DFT results

Task: estimate the optB88-vdW result for W3Ta2TiN6 (space group P3m1).
Answer: density of states N(E) averaged over approximately E_F ± 0.4 eV 0.383 states/eV per atom

Task: estimate the GAM result for Ti6Nb2Pd3Pt (space group I4mm).
Answer: V/N 17 Å³/atom

Task: estimate the DFT-PBEsol result for ZrYF6 (space group Fm-3m) (+1.5% strain along the [110] axis, no transverse cell relaxation).
Answer: lowest optical phonon frequency at Γ (imaginary shown as negative) 69.01 cm^-1

Q: What does PBEsol+DMFT give for W3NiB4 (space group Cm)?
A: The maximum dynamically screened moment of a d shell in the paramagnetic state is 0.057 μ_B, the instantaneous d-shell moment (maximum over sites) is 1.046 μ_B and the QP mass enhancement is 1.082.

Task: estimate the optB86b-vdW result for NbTiGe (space group I4/mmm) (with the lattice vectors of TiVGe).
Answer: density of states N(E) averaged over approximately E_F ± 0.2 eV 0.472 states/eV per atom

Task: estimate the BEEF-vdW result for AgPt2Hf (space group I4/mmm) (remark: doubtful: it includes the strain energy of another functional's geometry).
Answer: heat of formation -0.7 eV per atom

Task: estimate the GW (G₀W₀@HSE06) result for lithium tetraselenophosphate (Li3PSe4) (space group Pmn2_1) (at 1.5 gigapascals).
Answer: theoretical band-gap energy 3.7 eV

Task: estimate the DFT-r2SCAN result for Ba2SrWO6 (space group C2/m).
Answer: crystallographic density D_x 6.731 g/cm3, avg. NN distance r_NN 2.131 angstrom, length of lattice vector a 10.44 angstrom, unit-cell edge length b 6.036 angstrom, c-axis length 6.138 angstrom and conventional unit-cell parameter β 125.0 degrees

Q: What does HSE03 give for Au2VNb (space group P4/mmm) (biaxially strained by +1.5% in the (110) plane, cell otherwise fixed)?
A: The theoretical band-gap energy is 0.0 eV.

Q: What does PET-MAD-S 1.6 (machine-learned potential) give for GaAl2B2N5 (space group Cm) (+5.4% shear strain between [001] and [010])?
A: The strain energy is 13.75 meV/atom and the shear stress component is 9.294 GPa.

Q: What does DFT-PBEsol give for AgAuNiSr (space group R3m)?
A: The heat of formation is -0.2 eV per atom.

Q: What does DFT-r2SCAN give for GeHfO4 (space group P2_1/c)?
A: The electron effective mass is 0.45 mₑ.

Task: estimate the DFT-PBEsol result for Cu2YMg (space group Fm-3m).
Answer: heat of formation -0.2 eV per atom

Task: estimate the DFT-HSE06 result for Al5CuRu4 (space group P-6m2).
Answer: theoretical band-gap energy 0.0 eV

Q: What does TM give for L12 MnNi3 (space group Pm-3m) (+1.6% biaxial strain in the (001) plane)?
A: The density of states N(E) averaged over approximately E_F ± 0.2 eV is 0.746 states/eV per atom, the ⟨v_F⟩ is 3.279 10⁵ m/s, the electron spin polarization in an energy window around E_F is 5.98 %, the maximum local spin moment is 3.329 μ_B, the strain energy is 4.433 meV/atom and the ⟨σ_∥⟩ (tension positive) is 4.299 GPa.
Experimentally, unstrained MnNi3 (Pm-3m) has an ordered moment of 3.2 μB (for Mn, ordered alloy).

Q: What does HISS give for BiSc4Sb3Se4 (space group I4mm)?
A: The density of states N(E) averaged over approximately E_F ± 0.4 eV is 0.347 states/eV per atom.